Calculated properties

CoSnF6 [R-3, rhombohedral], Cu dopant on a Co site, 1-in-4 replacement by GGA-PBEsol → ΔE_sub 0.46 eV
ZrTi3Ta6Si8 [P1] by r²SCAN → formation energy per atom -0.73 eV/atom
Y2In4O9 [Cm, monoclinic] by LDA (remark: doubtful: it includes the strain energy of another functional's geometry) → ΔH_mix relative to Y2O3 (C2/m) and In2O3 (C2/m) -3.502 meV per atom
Y3Sc3In2N8 [R-3m, rhombohedral], C dopant on a N site (site 3 of 4), 1-in-24 replacement by r²SCAN → lattice parameter a 3.345 Å, cell parameter along the c axis 64.22 Å, average distance from the impurity site to the 6 nearest atoms 2.343 Å, ΔV/V (per-atom volumes) 0.518 %